{"compound": "adsorbate-free Mo(110)", "system": "N atom (bonded to 2 C and Hf, and to Mo of the surface; one of 3 alike) of intact adsorbed Hf(NEt2)4, at a coverage of 0.65/nm²", "method": "RPBE ΔSCF on r2SCAN+rVV10 geometries", "remark": "not checked against measurements", "core-level N 1s binding-energy shift (relative to N bonded to 2 C and Hf in gaseous Hf(NEt2)4, after adding the adsorbate-free surface's work function) [eV]": 0.60}
{"compound": "Si3N4/Si(001) stack", "system": "N atom (bonded to 1 H at 1.02 Å and 2 Si at 1.70 to 1.73 Å; 0.5 Å from the defect's centre; 0.1 Å into the amorphous Si3N4 from the interface) at an N dangling bond (backed by two Si) with added H (charge +2; 0.1 Å into the amorphous Si3N4 from the interface) in a stack", "method": "HSE06 ΔSCF", "remark": "atoms' shifts narrowly missed their lab check; one small model of the interface; includes a wider rearrangement of the stack", "core-level N 1s binding-energy shift (relative to the mean line inside the amorphous Si3N4 without the defect) [eV]": 1.07}
{"compound": "β-Si3N4(0001) with 6.0 OH and 6.0 NH per nm²", "system": "N atom (in C12H33HfN4; bonded to H, 2 C and Hf) of reacted Hf(NEtMe)4 (turned into C12H33HfN4 (with H from the slab, on O)), coverage 0.67 per nm²", "method": "HSE06 ΔSCF on r2SCAN+rVV10 geometries", "remark": "not checked against measurements; the surface is metastable, as it has a lower form; other products may be lower", "core-level N 1s binding-energy shift (relative to N bonded to 2 C and Hf in gaseous Hf(NEtMe)4) [eV]": 2.79}
{"compound": "Si3N4/GaN system (polar GaN orientations)", "system": "N atom (bonded to 4 Ga at 1.93 to 1.98 Å; 3.1 Å from the defect's centre; 6.0 Å into the GaN from the interface at the N face (000-1) of GaN) at an N vacancy (charge +1; 6.0 Å into the GaN from the interface at the N face (000-1) of GaN) in a stack", "method": "r2SCAN ΔSCF on HSE06 geometries", "remark": "atoms' shifts narrowly missed their lab check; one small model of the interface", "core-level N 1s binding-energy shift (relative to the same atom without the defect) [eV]": 0.40}
{"compound": "Ru(0001) slab with an ordered (2×2) overlayer of O adatoms in threefold hcp positions (¼ monolayer)", "system": "N atom (in C8H20N2Si; bonded to H, C and Si) of reacted SiH2(NHtBu)2 (split into C8H20N2Si (on O and Ru) and 2 × H (on Ru)), at a coverage of 0.57/nm²", "method": "PBEsol ΔSCF on r2SCAN+rVV10 geometries", "remark": "not checked against measurements; other products may be lower", "core-level N 1s binding-energy shift (relative to N bonded to H, C and Si in gaseous SiH2(NHtBu)2, after adding the adsorbate-free surface's work function) [eV]": -0.63}
{"compound": "ZrSiO4", "space_group": "I41/amd", "system": "P–N complex (PSi–NO), charge -2, atom: N with 1 P at 1.57 Å and 2 Zr at 2.12 to 2.16 Å, part of the defect", "method": "HSE06 ΔSCF on r2SCAN geometries", "remark": "such values missed their lab check", "core-level N 1s binding-energy shift (relative to N on O's site at charge -1) [eV]": 0.21}
{"compound": "Si3N4 on the polar faces of Al0.25Ga0.75N", "system": "N atom (bonded to 4 Ga at 1.93 to 1.97 Å; 2.3 Å from the defect's centre; 3.8 Å into the Al0.25Ga0.75N from the interface at the metal face (0001) of Al0.25Ga0.75N) at interstitial H (charge -1; 5.1 Å into the Al0.25Ga0.75N from the interface at the metal face (0001) of Al0.25Ga0.75N) in a stack", "method": "HSE06 ΔSCF", "remark": "atoms' shifts narrowly missed their lab check; one small model of the interface", "core-level N 1s binding-energy shift (relative to the mean line inside the Al0.25Ga0.75N without the defect) [eV]": -0.56}
{"compound": "bare, unpassivated (100) TiN", "system": "N atom (in C10H24N3W; bonded to C and W, and to Ti of the surface) of the adsorbed product of the step W(NtBu)2(NMe2)2 → W(NtBu)2(NMe2)* + NMe2*, at a coverage of 0.86/nm²", "method": "r2SCAN ΔSCF on r2SCAN+rVV10 geometries", "remark": "not checked against measurements; the product may have lower forms", "core-level N 1s binding-energy shift (relative to N bonded to C and W in gaseous W(NtBu)2(NMe2)2, after adding the adsorbate-free surface's work function) [eV]": -1.88, "initial-state part of the N 1s shift (relative to N bonded to C and W in gaseous W(NtBu)2(NMe2)2, after adding the adsorbate-free surface's work function) [eV]": 0.24, "final-state (screening) part of the N 1s shift (relative to N bonded to C and W in gaseous W(NtBu)2(NMe2)2, after adding the adsorbate-free surface's work function) [eV]": -2.12}